Computed values

hexagonal P2Sc in P6/mmm by DFT (LDA) → electronic density of states near the Fermi level (within about 0.2 eV) 0.480 states/eV per atom, average band velocity magnitude at EF 8.171 10⁵ m/s
Re2SSe3, 2D form, fixed W2SSe3 cell by DFT-PBE → electronic density of states near the Fermi level (within about 0.2 eV) 0.391 states/eV per atom
YRe2SiC in Cmcm by DFT-PBEsol → electronic density of states near the Fermi level (within about 0.2 eV) 0.426 states/eV per atom
rhombohedral C5HfNb2Ta2 in R-3m by WC → electronic density of states near the Fermi level (within about 0.2 eV) 0.272 states/eV per atom
hexagonal AsCrNi in P-62m by DFT-PBEsol (remark: doubtful) → electronic density of states near the Fermi level (within about 0.2 eV) 0.554 states/eV per atom, spin polarisation near the Fermi level 49.31 %
Ta2Nb3CN4 in Amm2 by DFT-PBEsol → electronic density of states near the Fermi level (within about 0.2 eV) 0.328 states/eV per atom
ReSSe, 2D form by DFT-PBE → electronic density of states near the Fermi level (within about 0.2 eV) 0.727 states/eV per atom
trigonal NbO6Zr2 in P-3m1, (0001)-plane biaxial strain: +3.6% by DFT (r2SCAN) (remark: doubtful: the average over energy may be far from the value at the Fermi level itself, and can even change the other way) → electronic density of states near the Fermi level (within about 0.2 eV) 0.667 states/eV per atom